DFT results

Compound  Case  Functional  Remark  Valence band edge relative to the wurtzite VBM, with levels aligned at the anions [eV]  CBO with respect to the wurtzite phase (anion-aligned, positive if higher than in wurtzite) [eV]
zb-GaN:Be,Sn with Be on 25% and Sn on 25% of cation sites  σ = 0, single SQS configuration, Ga$_{24}$Be$_{12}$Sn$_{12}$N$_{48}$  HSE06 on r²SCAN+rVV10 geometries  not checked against measurements  -0.12  -0.12